- amorphous form of InGaZnO4, Ga atom (bonded to 4 O; 3.09 Å from the defect) at an O vacancy (charge +2; the missing O was bonded to 3 In and 1 Zn; nearest metals In at 2.2 Å, Zn at 2.3 Å, In at 2.4 Å, In at 2.6 Å and Ga at 3.1 Å): LAK on r2SCAN geometries (remark: such values missed their lab check; a learned potential made the glass) NQCC C_Q for Ga-71 -18.5 MHz